Calculated properties

Sc-Hf-Zr compound ScHf₂Zr₈ (P1̄); r²SCAN; product of resistivity and electron mean free path along the least favourable axis 22.6 ×10⁻¹⁶ Ω m²
Sr-Pd-Sn compound SrPdSn₂ (Cmcm); r²SCAN; product of resistivity and electron mean free path along the least favourable axis 28.0 ×10⁻¹⁶ Ω m²
Mg-Ir-Au compound Mg₂IrAu (P4/mmm); r²SCAN; product of resistivity and electron mean free path along the least favourable axis 35.1 ×10⁻¹⁶ Ω m²
calcium gallium nitride CaGaN (P4/nmm); r²SCAN; product of resistivity and electron mean free path along the least favourable axis 96.8 ×10⁻¹⁶ Ω m²
Ag-Ga-Sn compound AgGa₅Sn (P4/mmm); r²SCAN; product of resistivity and electron mean free path along the least favourable axis 8.55 ×10⁻¹⁶ Ω m²
Pt-In-Bi compound Pt₉In₂Bi (P4/mmm); r²SCAN; product of resistivity and electron mean free path along the least favourable axis 28.4 ×10⁻¹⁶ Ω m²
barium cobalt germanide BaCo₂Ge₂ (I4/mmm); r²SCAN; product of resistivity and electron mean free path along the least favourable axis 46.2 ×10⁻¹⁶ Ω m²
Ca-La-Pd-In compound CaLaPd₄In₂ (P6̄m2); r²SCAN; product of resistivity and electron mean free path along the least favourable axis 20.3 ×10⁻¹⁶ Ω m²
Y-Sc-Mg compound Y₆ScMg₅ (Immm); r²SCAN; product of resistivity and electron mean free path along the least favourable axis 24.9 ×10⁻¹⁶ Ω m²; current spin polarization 8 %
lanthanum nickel nitride La₆Ni₂N (P2₁/c); r²SCAN; product of resistivity and electron mean free path along the least favourable axis 39.3 ×10⁻¹⁶ Ω m²; current spin polarization -2 %
ordered SrIn₂.₅Ga₁.₅ (P4̄m2); r²SCAN; product of resistivity and electron mean free path along the least favourable axis 92.0 ×10⁻¹⁶ Ω m²
Th-Ru compound Th₇Ru₃ (P6₃mc); r²SCAN; product of resistivity and electron mean free path along the least favourable axis 33.7 ×10⁻¹⁶ Ω m²